Computed values

We ran r2SCAN-L on PtPdSe3S (space group P-1) (P-1 order with 42% unlike pairs) (remark: doubtful: it includes the strain energy of another functional's geometry) and found that its formation energy from the elements is -0.3 eV atom⁻¹. We ran DFT (PBEsol) on Ga3Al5Sb7As (space group R3m) and found that its formation energy from the elements is -0.1 eV atom⁻¹.